First-principles data

* In3BNAs3 in Cm: MS0 density of states within about 0.2 eV of the Fermi energy 0.129 states/eV per atom
* tetragonal Ga2Mn5Ge in I-4m2, +2% biaxial strain in the (001) plane, other dimensions held: HSE12s (remark: not the ground state; doubtful: the cells may be in different spin or electronic states, so their differences needn't come from the stated change) density of states within about 0.4 eV of the Fermi energy 0.407 states/eV per atom, max. atomic spin moment m_s 4.199 μ_B
* orthorhombic SbNO in I212121: r²SCAN-L electron effective mass 0.46 m_e
* orthorhombic N2O in Pnma, at 2 GPa: HSE06+D3 computed E_g^dir 7.566 eV